PBEsol run on Al4AuPt [P4/mmm], Cd substitutional on Al, 1 out of 16 finished: density of states within about 0.4 eV of the Fermi level = 0.360 states/eV per atom
optB88-vdW run on Al2Ba2Zn [C2/m], Au substitutional on Zn, 1 out of 7 finished: density of states within about 0.4 eV of the Fermi level = 0.747 states/eV per atom
PBEsol run on L21 HfNi2Sn finished: density of states within about 0.4 eV of the Fermi level = 0.521 states/eV per atom
HSE06 run on N7Zr8 [C2/m], P substitutional on N (site 4 of 4), 1 out of 14 finished: density of states within about 0.4 eV of the Fermi level = 0.278 states/eV per atom
r2SCAN run on V10Ge7 [P-31m], Sb substituting for Ge (12-fold site), 1 in 14 finished: density of states within about 0.4 eV of the Fermi level = 0.754 states/eV per atom
PBEsol run on BaIn3Zn [I4mm], neutral In-on-Ba antisite defect, 25-atom supercell finished: density of states within about 0.4 eV of the Fermi level = 0.391 states/eV per atom
r²SCAN+rVV10 run on TaWSe3Te [P3m1], neutral Se-on-Ta antisite (next to 6 Se), 36-atom cell (remark: doubtful: the cells may differ in a second way, such as a distortion that only some of them made, so their differences needn't come from the stated change) finished: density of states within about 0.4 eV of the Fermi level = 0.220 states/eV per atom
optB88-vdW run on Rh4Ni [C2/m] finished: density of states within about 0.4 eV of the Fermi level = 1.489 states/eV per atom, spin polarisation near the Fermi level = -4.92 %, largest spin moment on one atom = 0.339 μB
HSE06 run on Ca4PSn [P4/mmm], neutral missing Sn atom, 24-atom supercell finished: density of states within about 0.4 eV of the Fermi level = 0.430 states/eV per atom
r²SCAN+SOC run on Cu6GeZn5 [P2/m] finished: density of states within about 0.4 eV of the Fermi level = 0.239 states/eV per atom
LDA run on Hf2Se8TaTi [P2/m], Bi substitutional on Hf (site 1 of 2), 1 out of 4 finished: density of states within about 0.4 eV of the Fermi level = 0.501 states/eV per atom
r2SCAN run on Y5Ga3Ge [Cm] finished: density of states within about 0.4 eV of the Fermi level = 0.653 states/eV per atom, energy of mixing from Y5Ga4 and Y5Ge4 in the C2/m structure = -7.734 meV/atom